alpha-ZrSi by r2SCAN with the RPA's correction → RPA-corrected average energy of a set of vacancies 2.58 eV
MoSi2-type AlAu₂ (space group I4/mmm) by r2SCAN with the RPA's correction → RPA-corrected average energy of a set of vacancies 0.60 eV
Pd₃Ti (space group I4/mmm) by r2SCAN with the RPA's correction → RPA-corrected average energy of a set of vacancies 1.87 eV
B20 CoSi by r2SCAN with the RPA's correction → RPA-corrected average energy of a set of vacancies 1.06 eV
ScPt2Al (space group Fm-3m) by r2SCAN with the RPA's correction → RPA-corrected average energy of a set of vacancies 0.84 eV